Simulation summary

Formula; Symmetry; Functional; Remark; Energy of mixing from KCd2InSe4 and KCd2InTe4 in the I-42m structure [meV/atom]
InCd₂KTe₂Se₂; Fmm2; DFT-PBEsol; doubtful: the cell and its end members may not have kept one structure; -8.241